Computed values

formula	space group	system	experiment	method	remark	result
Cd3Y4Fe2 intermetallic	P2/m	ferromagnetic (010) planes stacked antiferromagnetically	-	HISS	doubtful: it includes the strain energy of another functional's geometry	energy relative to the ferromagnetic start 193.4 meV per Fe atom
ordered Hf0.5Ti1.5Sn	P-6m2	-	-	r2SCAN meta-GGA	-	density of states within about 0.4 eV of the Fermi level 0.757 states/eV per atom
TiNi4Al5	P4/mmm	-2% biaxial strain in the (001) plane	-	HSE06 hybrid DFT	-	density of states within about 0.2 eV of the Fermi level 0.284 states/eV per atom
RuIn3 intermetallic	P42/mnm	(110) in-plane biaxial strain of +1.5%, no out-of-plane cell relaxation	-	GGA-PBEsol	-	energy relative to the unstrained cell 6.008 meV/atom; mean in-plane stress, positive in tension 3.092 GPa
H-phase Ti2AlN	-	-	-	PET-OMat-S (machine-learned potential)	-	volume 13.3 Å³/atom
calcium cobalt zinc oxide Ca2CoZnO6	C2/m	-	-	GGA-PBEsol	-	density of states within about 0.2 eV of the Fermi level 0.604 states/eV per atom; spin polarisation near the Fermi level -90.15 %; largest spin moment on one atom 1.443 μB
copper cadmium aluminum selenide CuCdAlSe3	Cm	-	-	AM05	-	volume 24.1 Å³/atom
O (oxygen)	I4/mmm	external pressure of 4 GPa	-	r2SCAN+D3(BJ)	-	volume 9.4 Å³/atom
Ba2Mg2Sb3	C2/m	-	-	DFT-LDA	doubtful: the gap is so narrow that the bands may be inverted	electron effective mass 0.24 m_e
Ti3Ni3PtSb4	Cm	on the lattice of Ti3Ni3PtBi4	-	BEEF-vdW	-	hole mass (harmonic mean over directions) 0.797 m_e
tetragonal SRO327	-	(001) biaxial strain, ε = -1.6%	-	r2SCAN meta-GGA	-	magnetic moment 0.34 μB/atom
X2-scandium monosilicate	-	-	density 3.52 g/cm³ (monoclinic C2/c, single crystal)	r2SCAN meta-GGA	-	lattice constant a 13.71 Å; lattice constant b 6.438 Å; lattice constant c 9.984 Å; density 3.486 g/cm³; mean distance to the nearest neighbour 1.773 Å; β of the conventional cell 121.1 °
ZrRuCoMg	F-43m	-	-	GGA-PBEsol	-	elastic constant C44 71.11 GPa; Poisson's ratio (Hill average) 0.303; longitudinal speed of sound in a polycrystal 5.692 km/s; transverse speed of sound in a polycrystal 3.027 km/s; elastic Debye temperature 408.5 K
magnesium zinc mercury sulfide MgZnHg4S6	Cm	-	-	HSE06 hybrid DFT	-	density 6.171 g/cm³; mean distance to the nearest neighbour 2.446 Å; lattice constant a 7.095 Å; lattice constant b 12.28 Å; lattice constant c 7.097 Å; β of the conventional cell 109.4 °
Hf3VTe8	R-3m	-	-	rev-vdW-DF2	-	formation energy -0.64 eV/atom
La2MnFe3As4	P-4m2	-	-	SOGGA	not the ground state	density of states within about 0.2 eV of the Fermi level 0.990 states/eV per atom; spin polarisation near the Fermi level 1.58 %; largest spin moment on one atom 3.421 μB
GePtS2Te2	P-3m1	-	-	r2SCAN+rVV10	-	volume 21.9 Å³/atom
NiAs-type MgSe	P63/mmc	-	-	r2SCAN meta-GGA	-	shear modulus (Hill average) 37.60 GPa; Young's modulus (Hill average) 94.89 GPa; elastic constant C11 121.0 GPa; elastic constant C12 47.40 GPa; elastic constant C13 27.70 GPa
Cu2AlInO4	R-3m	on the lattice of Cu2InGaO4	-	r2SCAN meta-GGA	-	elastic constant C33 408.2 GPa; elastic constant C44 30.63 GPa; Poisson's ratio (Hill average) 0.336; longitudinal speed of sound in a polycrystal 5.952 km/s; transverse speed of sound in a polycrystal 2.957 km/s; elastic Debye temperature 428.4 K
titanium molybdenum tantalum carbide TiMoTaC3	C2/m	-	-	WC	-	density of states within about 0.4 eV of the Fermi level 0.397 states/eV per atom
cesium potassium thallium chloride CsK2TlCl4	P2/m	(010) in-plane biaxial strain of +1.5%, no out-of-plane cell relaxation	-	r2SCAN meta-GGA	-	mean distance to the nearest neighbour 3.219 Å; shortest distance from K to its first shell of neighbours 3.144 Å; longest distance from K to its first shell of neighbours 3.276 Å
zinc iridium bromide ZnIrBr6	R-3	-	-	BEEF-vdW	doubtful: it includes the strain energy of another functional's geometry	formation energy -0.50 eV/atom
alpha-tetrafluoromethane	-	-	-	MN12-SX	-	computed smallest direct gap 11.86 eV
NiHgC6N6	Fm-3m	-	-	GGA-PBEsol	-	hole mass (harmonic mean over directions) 1.108 m_e; shear modulus (Hill average) 5.57 GPa; Young's modulus (Hill average) 16.10 GPa; elastic constant C11 61.37 GPa; elastic constant C12 42.90 GPa